{"compound": "Ga1 O6 Rh1 Sr3", "space_group": "R-3c", "method": "r²SCAN", "static relative permittivity": 13.4}
{"compound": "As4 Se8 Si1", "space_group": "F-43m", "method": "r²SCAN and r²SCAN+rVV10", "static relative permittivity": 27.4}
{"compound": "Ag2SiP2", "space_group": "I-42d", "method": "r²SCAN", "static relative permittivity": 14.2}
{"compound": "cesium osmiamate", "space_group": "Pnma", "method": "r²SCAN", "remark": "has imaginary modes", "static relative permittivity": 5.4}
{"compound": "O1 Se1 Sn1 Sr1", "space_group": "Pnma", "method": "r²SCAN and r²SCAN+rVV10", "static relative permittivity": 14.2}
{"compound": "CaMgIn4S8", "space_group": "R3m", "method": "r²SCAN", "static relative permittivity": 12.9}
{"compound": "PrHo3S6", "space_group": "P21/m", "method": "r²SCAN", "static relative permittivity": 15.6}
{"compound": "silver aluminate", "space_group": "Pna21", "method": "r²SCAN", "static relative permittivity": 8.8}
{"compound": "orthorhombic zinc monoantimonide", "space_group": "Pbca", "method": "r²SCAN", "static relative permittivity": 26.9}
{"compound": "C6 Co1 Cs2 K1 N6", "space_group": "P21/c", "method": "r²SCAN", "static relative permittivity": 5.2}
{"compound": "Cd2 Mg1 S3", "space_group": "Imm2", "method": "r²SCAN", "static relative permittivity": 8.0}
{"compound": "La1 Mn1 Nb1 O6 Sr1", "space_group": "Pc", "method": "r²SCAN+U and HSE06", "static relative permittivity": 30.9}
{"compound": "In(IO3)3", "space_group": "R-3", "method": "r²SCAN and r²SCAN+rVV10", "static relative permittivity": 11.9}
{"compound": "In3AsS3", "space_group": "Cm", "method": "r²SCAN and r²SCAN+rVV10", "static relative permittivity": 13.2}
{"compound": "CoAs2O6", "space_group": "P-31m", "method": "PBEsol+U", "static relative permittivity": 11.5}
{"compound": "B2 Er2 Na2 O10 Te1", "space_group": "P21/c", "method": "r²SCAN", "static relative permittivity": 9.5}